Q: What does r2SCAN give for In3CrO6 [R-3]?
A: The volume is 12 Å³ per atom.